{"formula": "O in an interstitial site of the Σ3 (111)[1-10] symmetrical tilt boundary in CsCl-structured NiAl", "case": "minimum-energy interstitial configuration, one solute per 0.57 nm²", "xc": "r²SCAN", "remark": "not checked against measurements", "segregation energy from an interstitial site in bulk NiAl (negative if bound) [eV]": -1.41}